Simulation summary

CrLiO4Rb in P31c, Va_Rb^× center, pure-element reservoirs, 42-atom supercell by PBEsol => E_f 5.37 eV
Co2NiTa (0001) in R-3m, 6.2 Å thin film by PBEsol => electron work function 5.05 eV
Zr2CoNiSb2 in Fdd2, Rh substituting for Co, 1 in 4 by HSE06 (remark: doubtful: it includes the strain energy of another functional's geometry) => substitution energy -1.51 eV
Ru5Sc4Zr (101) in P4/mmm, 12.5 Å thin film by HSE06 => calculated bandgap 0.00 eV
Pd6NiAu2Sn6 in P3m1, Ga substituting for Sn (site 4 of 6), 1 in 18 by HSE06 => DOS near E_F (about ±0.4 eV) 0.303 states/eV per atom
As5In6P in Cm by r2SCAN => calculated bandgap 0.23 eV
Pt9ScSn2 in P4/mmm, Bi_Sn center, 1 out of 4 by r²SCAN+SOC => DOS near E_F (about ±0.4 eV) 0.397 states/eV per atom
BaPt4Si4 in I4/m by PBEsol => DOS near E_F (about ±0.2 eV) 0.286 states/eV per atom, VRH shear modulus G 50.72 GPa, Young's modulus (Voigt–Reuss–Hill average) 135.5 GPa, elastic stiffness c11 189.7 GPa, elastic stiffness c12 110.9 GPa, elastic stiffness c13 86.00 GPa
Pt3W in P63/mmc by EAM (force field) => atomic volume 16.0 Å³ per atom
Ag2In (010) in Pnma, 8.4 Å thin film by rev-vdW-DF2 (remark: doubtful: it includes the strain energy of another functional's geometry) => surface energy 0.87 J/m²
Al2As5Ga2In in Cm by PET-MAD-S 1.6 (machine-learned potential) => atomic volume 19.5 Å³ per atom
LuBiO3 in Pnma by PBEsol => shear sound speed (polycrystalline) 2.495 km s⁻¹, θ_D^el 342.6 K
Hf4ZnGeC2 in P-6m2, Sc substituting for Hf (site 2 of 2), 1 in 16 by PBEsol => DOS near E_F (about ±0.4 eV) 0.441 states/eV per atom
β-W-type InNb3, Na_In center, 1 out of 8 by LDA => DOS near E_F (about ±0.4 eV) 1.329 states/eV per atom
AgAlBaGe2 in I-4m2, Ge_Al^× center, pure-element reservoirs, 25-atom supercell by AM05 (remark: doubtful: it includes the strain energy of another functional's geometry) => E_f 0.30 eV
CoSn8 in P-62m by PBEsol => formation enthalpy -0.03 eV per atom